First-principles data

ZnK2Te2 (Ibam); r2SCAN+rVV10; nearest-neighbour bond length d(Zn–Te) 2.69 Å; nearest-neighbour bond length d(K–Zn) 3.47 Å
WNa6P4 (P63mc); DFT (r2SCAN); nearest-neighbour bond length d(W–P) 2.30 Å; nearest-neighbour bond length d(Na–P) 2.88 Å
Nb4SrO6 (P4/mmm); DFT (r2SCAN); nearest-neighbour bond length d(Nb–O) 1.93 Å; nearest-neighbour bond length d(Sr–O) 2.78 Å
Pr2SiO4CN2 (P-1); DFT (r2SCAN); nearest-neighbour bond length d(C–N) 1.22 Å; nearest-neighbour bond length d(Si–O) 1.60 Å; nearest-neighbour bond length d(Pr–O) 2.33 Å
Sr7SnB6O18 (R-3); DFT (r2SCAN); nearest-neighbour bond length d(B–O) 1.36 Å; nearest-neighbour bond length d(Sn–O) 2.06 Å; nearest-neighbour bond length d(Sr–O) 2.49 Å
W4Sr7O19 (C2/m); DFT (r2SCAN); nearest-neighbour bond length d(W–O) 1.83 Å; nearest-neighbour bond length d(Sr–O) 2.49 Å
GaSc2F9 (P-3m1); DFT (r2SCAN); nearest-neighbour bond length d(Ga–F) 1.89 Å; nearest-neighbour bond length d(Sc–F) 2.01 Å
AsP5 (Cm); r2SCAN+rVV10; P–P nearest-neighbor distance 2.23 Å; nearest-neighbour bond length d(As–P) 2.33 Å
TiMnLa2S6 (P21/c); DFT (r2SCAN); nearest-neighbour bond length d(Ti–S) 2.41 Å; nearest-neighbour bond length d(Mn–S) 2.48 Å; nearest-neighbour bond length d(La–S) 2.86 Å
PbGaO(BO3) (Pnma); DFT (r2SCAN); nearest-neighbour bond length d(B–O) 1.38 Å; nearest-neighbour bond length d(Ga–O) 1.89 Å; nearest-neighbour bond length d(Pb–O) 2.34 Å
Pb2SO4F2 (C2/c); DFT (r2SCAN); nearest-neighbour bond length d(S–O) 1.48 Å; nearest-neighbour bond length d(Pb–F) 2.47 Å
SnScCuSe2S (Cmcm); DFT (r2SCAN); nearest-neighbour bond length d(Cu–S) 2.33 Å; nearest-neighbour bond length d(Cu–Se) 2.42 Å; nearest-neighbour bond length d(Sc–S) 2.62 Å; nearest-neighbour bond length d(Sn–S) 2.95 Å
AgSn2(PO4)3 (R-3c); DFT (r2SCAN); nearest-neighbour bond length d(P–O) 1.53 Å; nearest-neighbour bond length d(Sn–O) 2.01 Å; nearest-neighbour bond length d(Ag–O) 2.54 Å
CrNbN (P4/nmm); DFT (r2SCAN); nearest-neighbour bond length d(Cr–N) 2.03 Å; nearest-neighbour bond length d(Nb–N) 2.16 Å
Hf3C2N (P-3m1); DFT (r2SCAN); nearest-neighbour bond length d(Hf–C) 2.26 Å; nearest-neighbour bond length d(Hf–N) 2.33 Å
natisite-type TiNa2GeO5; DFT (r2SCAN); nearest-neighbour bond length d(Ti–O) 1.71 Å; nearest-neighbour bond length d(Ge–O) 1.75 Å; nearest-neighbour bond length d(Na–O) 2.29 Å